Compound, Space group, Case, Functional, Remark, Result
4H-SiC, P6₃mc, C_{Si}-Fᵢ, DFT-r2SCAN, the host may rearrange around C_Si–F_i(0); C_Si–F_i can rearrange into a lower defect, metastable (-/0) thermodynamic transition level above the valence band edge 1.01 eV
monoclinic HfO2, P21/c, C on O's site next to interstitial H, DFT-HSE06, -, metastable (3+/4+) thermodynamic transition level above the valence band edge 1.51 eV; metastable (3+/4+) thermodynamic transition level below the conduction band edge 4.18 eV; metastable (2+/3+) thermodynamic transition level above the valence band edge 2.64 eV; metastable (2+/3+) thermodynamic transition level below the conduction band edge 3.04 eV; metastable (+/2+) thermodynamic transition level above the valence band edge 2.44 eV; metastable (+/2+) thermodynamic transition level below the conduction band edge 3.25 eV
Si2N2O, Cmc21, F on O's site next to a vacancy of O, DFT-r2SCAN, -, metastable (2+/3+) thermodynamic transition level above the valence band edge 0.44 eV; metastable (+/2+) thermodynamic transition level above the valence band edge -0.06 eV; metastable (0/+) thermodynamic transition level above the valence band edge 4.03 eV; metastable (-/0) thermodynamic transition level above the valence band edge 2.23 eV
HfZrO₄, Pc, "Al_{Zr}-La_{Zr}, ordered arrangement of the alloy atoms", DFT-r2SCAN, the host may rearrange around Al_Zr–La_Zr(0), metastable (-/0) thermodynamic transition level above the valence band edge 0.87 eV
monoclinic ZrO₂, P2₁/c, C_{O}-Ge_{Zr}, DFT-HSE06, -, metastable (4+/5+) thermodynamic transition level above the valence band edge 0.56 eV; metastable (4+/5+) thermodynamic transition level below the conduction band edge 4.65 eV; metastable (3+/4+) thermodynamic transition level above the valence band edge 2.77 eV; metastable (3+/4+) thermodynamic transition level below the conduction band edge 2.44 eV; metastable (2+/3+) thermodynamic transition level above the valence band edge 2.24 eV; metastable (2+/3+) thermodynamic transition level below the conduction band edge 2.97 eV
wurtzite AlN, P6₃mc, Ga_{Al}-Hᵢ, DFT-r2SCAN, -, metastable (0/+) thermodynamic transition level above the valence band edge 3.36 eV; metastable (-/0) thermodynamic transition level above the valence band edge 1.85 eV
bixbyite In₂O₃, Ia3̄, Mo_{In}-V_{In}, DFT-r2SCAN, the host may rearrange around Mo_In–v_In(+3), metastable (2+/3+) thermodynamic transition level above the valence band edge 0.58 eV
zircon-type HfSiO₄, -, P_{Si}-V_{O}, DFT-HSE06, -, metastable (-/0) thermodynamic transition level above the valence band edge 5.65 eV; metastable (-/0) thermodynamic transition level below the conduction band edge 1.59 eV; metastable (2-/-) thermodynamic transition level above the valence band edge 6.08 eV; metastable (2-/-) thermodynamic transition level below the conduction band edge 1.16 eV; metastable (3-/2-) thermodynamic transition level above the valence band edge 5.69 eV; metastable (3-/2-) thermodynamic transition level below the conduction band edge 1.55 eV